DFT results

DFT (LDA) run on LaMg₆Zr [#123] finished: formation enthalpy = 0.01 eV per atom
DFT-r2SCAN run on H₆LaRh [#166] finished: incompressibility = 71 GPa
DFT-PBEsol run on C₃MoNbV₂ [#160] finished: formation enthalpy = -0.38 eV per atom
DFT-r2SCAN run on RbSr2O6I [R-3] finished: volume = 16.5 Å^3/atom
DFT-PBEsol run on CdPb₆STe₆ [#160], under biaxial strain of +1.5% in the (0001) plane, other dimensions fixed finished: E(ε) − E(0) = 4.544 meV/atom, average in-plane normal stress (+ tensile, − compressive) = 1.504 GPa
PET-OMat-S+D3(BJ) (machine-learned potential) run on Ga5AlN2P4 [P3m1], +1.6% biaxial strain in the (11-20) plane finished: E(ε) − E(0) = 5.460 meV/atom, average in-plane normal stress (+ tensile, − compressive) = 3.104 GPa
PET-MAD-S 1.6 (machine-learned potential) run on Ga₂S₂Te [#9], ε_[100] = +1.5%, uniaxial finished: volume = 26.1 Å^3/atom
DFT-r2SCAN run on HfTi2Ga [P4/mmm] finished: volume = 17.3 Å^3/atom
DFT-HSE06 run on Hg2Cd2Se3Te [Pm] finished: calculated min. direct gap = 0.275 eV
SevenNet-l3i5 (machine-learned potential) run on Cu2MgSiSeTe3 [Cm] finished: volume = 26.9 Å^3/atom
DFT (LDA) run on MoSi2-type AlAu₂ [#139], ε_[110] = +1.6%, uniaxial (remark: without LO-TO splitting) finished: maximum zone-center phonon frequency (no LO-TO splitting) = 212 cm⁻¹
WC run on MoP₃SnTa₃ [#38] finished: electronic density of states near the Fermi level (within about 0.2 eV) = 0.458 states/eV per atom
Stillinger-Weber (force field) run on Hg₅Se₄Te [#160] finished: GH = 17.07 GPa, Hill-averaged Young's modulus = 45.85 GPa, C11 = 72.19 GPa, C12 = 37.06 GPa, C13 = 35.26 GPa, C33 = 78.01 GPa
MS2 run on AgGaSr₂ [#123] (remark: doubtful) finished: electronic density of states near the Fermi level (within about 0.2 eV) = 0.690 states/eV per atom, average electron speed at the Fermi level = 4.293 10⁵ m/s
PBEsol+DMFT run on Nb4GaSi [I422] finished: largest local d moment surviving at long times in the paramagnet = 0.101 μ_B, largest instantaneous d-shell magnetic moment = 1.741 μ_B, mass enhancement m*/m = 1.108
DFT-PBEsol run on AgPdSn [#166] finished: bulk resistivity at room temperature = 12.9 μΩ-cm